Simulation summary

gas-phase reaction MoF4 → MoF3 + F; a collision-limit estimate on r2SCAN-D4//PBE0-D3(BJ) with Lindemann falloff (remark: not checked against measurements); log10 of an upper bound on the rate constant in s⁻¹ (300 °C, in 100 Pa of N2): -25.0
gas-phase reaction AlH(CH3)F → AlH(CH3) + F; a collision-limit estimate on ωB97M(2)//PBE0-D3(BJ) with Lindemann falloff (remark: not checked against measurements); log10 of an upper bound on the rate constant in s⁻¹ (300 °C, in 100 Pa of N2): -43.7
gas-phase reaction Ir(MeCp)(chd) → Ir(chd) + MeCp, chd: 1,3-cyclohexadiene; a collision-limit estimate on PBE0-D3(BJ) with Lindemann falloff (remark: not checked against measurements); log10 of an upper bound on the rate constant in s⁻¹ (300 °C, in 100 Pa of N2): -25.7
gas-phase reaction Ru(PhEt)(chd) → Ru(chd) + PhEt, PhEt: ethylbenzene, chd: 1,3-cyclohexadiene; a collision-limit estimate on ωB97M-V//PBE0-D3(BJ) with Lindemann falloff (remark: not checked against measurements; unsure, as CCSD(T) disagrees); log10 of an upper bound on the rate constant in s⁻¹ (300 °C, in 100 Pa of N2): -7.7